crystal & space group & system & functional & γ$_{surf}$ [J m-2] \\
\hline
FePtSi2 & P21 & (001) surface, 14.1 Å film & PET-OMat-S (machine-learned potential) & 1.3 \\